DFT results

r2SCAN+rVV10 with HSE06 band edges run on Janus SnSeS (space group P3m1, no. 156), N atom occupying a S lattice site finished: charge-state transition level (0/-1) referenced to the VBM = 0.91 eV, charge-state transition level (0/-1) under the CBM = 0.71 eV
hybrid DFT (HSE06) run on monoclinic ordered Hf0.5Zr0.5O2 (space group Pc, no. 7), hafnium–oxygen divacancy, an ordered alloy finished: charge-state transition level (-2/-3) referenced to the VBM = 5.00 eV, charge-state transition level (-2/-3) under the CBM = 0.59 eV
hybrid DFT (HSE06) run on monoclinic CuBSeS (space group Cc, no. 9), H in an interstitial position finished: charge-state transition level (+1/-1) referenced to the VBM = 0.68 eV, charge-state transition level (+1/-1) under the CBM = 1.69 eV
r2SCAN with HSE06 band edges run on triclinic Ba8Al10O5(BO3)12 (space group P-1, no. 2), O self-interstitial finished: charge-state transition level (+1/0) referenced to the VBM = 0.94 eV, charge-state transition level (+1/0) under the CBM = 5.31 eV, charge-state transition level (0/-1) referenced to the VBM = 2.57 eV, charge-state transition level (0/-1) under the CBM = 3.68 eV, charge-state transition level (-1/-2) referenced to the VBM = 3.27 eV, charge-state transition level (-1/-2) under the CBM = 2.98 eV
DFT (r2SCAN) run on 4H-silicon carbide (space group P63mc, no. 186), P atom occupying a Si lattice site adjacent to N in an interstitial position finished: charge-state transition level (+2/+1) referenced to the VBM = -0.15 eV, charge-state transition level (+1/0) referenced to the VBM = 1.22 eV
r2SCAN+rVV10 with HSE06 band edges run on galena (lead sulfide) (space group Fm-3m, no. 225), Li atom occupying a Pb lattice site finished: charge-state transition level (0/-1) referenced to the VBM = 0.00 eV, charge-state transition level (0/-1) under the CBM = 0.80 eV
hybrid DFT (HSE06) run on diamond cubic Si (space group Fd-3m), Bi on Si's site next to P on Si's site finished: charge-state transition level (+2/+1) referenced to the VBM = 0.59 eV, charge-state transition level (+2/+1) under the CBM = 0.55 eV, charge-state transition level (+1/0) referenced to the VBM = 0.63 eV, charge-state transition level (+1/0) under the CBM = 0.51 eV
hybrid DFT (HSE06) run on tetragonal ordered Ba0.5Sr0.5CuSeF (space group P4mm, no. 99), vanadium atom occupying a Cu lattice site finished: charge-state transition level (+2/+1) referenced to the VBM = 0.28 eV, charge-state transition level (+2/+1) under the CBM = 2.24 eV, charge-state transition level (+1/0) referenced to the VBM = 1.44 eV, charge-state transition level (+1/0) under the CBM = 1.09 eV, charge-state transition level (0/-1) referenced to the VBM = 2.20 eV, charge-state transition level (0/-1) under the CBM = 0.32 eV
r2SCAN+rVV10 with HSE06 band edges run on monoclinic Ac3Si2S8I (space group C2/c, no. 15), N atom occupying a S lattice site, site 8f at 0.15 0.1 0.85 (remark: further charges may be stable) finished: charge-state transition level (0/-1) referenced to the VBM = 0.81 eV, charge-state transition level (0/-1) under the CBM = 3.19 eV
r2SCAN with HSE06 band edges run on beta-potassium borohydride, Dy atom occupying a K lattice site (remark: 4f levels left out) finished: charge-state transition level (+2/+1) referenced to the VBM = 4.75 eV, charge-state transition level (+2/+1) under the CBM = 2.65 eV, charge-state transition level (+1/0) referenced to the VBM = 5.97 eV, charge-state transition level (+1/0) under the CBM = 1.43 eV, charge-state transition level (0/-1) referenced to the VBM = 7.14 eV, charge-state transition level (0/-1) under the CBM = 0.26 eV
r2SCAN with HSE06 band edges run on hexagonal calcium zinc oxysulfide (CaZnOS) (space group P63mc, no. 186), Al atom occupying a Zn lattice site (remark: further charges may be stable) finished: charge-state transition level (+1/-1) referenced to the VBM = 3.89 eV, charge-state transition level (+1/-1) under the CBM = 0.15 eV
DD-RSH-CAM run on tetragonal strontium magnesium tungstate (Sr2MgWO6) (space group I4/m, no. 87), Mg on the Sr site finished: charge-state transition level (+2/0) referenced to the VBM = 1.88 eV, charge-state transition level (+2/0) under the CBM = 3.87 eV, charge-state transition level (0/-1) referenced to the VBM = 5.04 eV, charge-state transition level (0/-1) under the CBM = 0.71 eV
DFT (r2SCAN) run on m-zirconia, oxygen–zirconium divacancy (remark: the host may rearrange around v_O–v_Zr(0)) finished: charge-state transition level (0/-2) referenced to the VBM = 0.89 eV
DD-RSH-CAM run on rhombohedral Y2ScInS6 (space group R3, no. 146), Sn atom occupying an In lattice site finished: charge-state transition level (+1/0) referenced to the VBM = 1.99 eV, charge-state transition level (+1/0) under the CBM = 1.09 eV, charge-state transition level (0/-1) referenced to the VBM = 2.00 eV, charge-state transition level (0/-1) under the CBM = 1.09 eV
r2SCAN+rVV10 with HSE06 band edges run on orthorhombic BaSnS3 (space group Pnma, no. 62), Sn self-interstitial (remark: further charges may be stable) finished: charge-state transition level (+4/+2) referenced to the VBM = 0.41 eV, charge-state transition level (+4/+2) under the CBM = 1.27 eV, charge-state transition level (+2/0) referenced to the VBM = 1.05 eV, charge-state transition level (+2/0) under the CBM = 0.63 eV
r2SCAN with HSE06 band edges run on cubic ordered ZnSe0.875S0.125 (space group F-43m, no. 216), Al atom occupying a Zn lattice site, site 16e at 0.13 0.13 0.13 finished: charge-state transition level (+1/0) referenced to the VBM = 2.45 eV, charge-state transition level (+1/0) under the CBM = 0.02 eV